First-principles data

formula, symmetry, theory, remark, ΔE_f [eV/atom]
rhombohedral V2ZrC2, R-3m, DFT (PBEsol), -, -0.57
orthorhombic PdPt2Fe, Pmmm, DFT (PBEsol), -, -0.15
tetragonal HgZnCuBS4, I-4, hybrid DFT (HSE06), -, -0.50
TaSn2PtS8, P3m1, PET-OMAD-S (machine-learned potential), doubtful: it includes the strain energy of another functional's geometry, -0.57